First-principles data

crystal  space group  system  theory  Bader partial charge q on one hafnium atom lying 2.7 Å from the defect center [e]  Bader partial charge q on one oxygen atom lying 2.9 Å from the defect center [e]  Bader partial charge q on one oxygen atom lying 3.2 Å from the defect center [e]  Bader partial charge q on one oxygen atom lying 3.4 Å from the defect center [e]  mean Bader charge on 2 O atoms at 3.7 Å from the defect centre [e]  Bader partial charge q on one hafnium atom lying 3.7 Å from the defect center [e]
monoclinic HfO2  P21/c  F on O's site next to F on O's site, charge -2, on the O site with 3 Hf at 2.04 to 2.14 Å  r²SCAN  2.35  -1.29  -1.30  -1.33  -1.29  2.58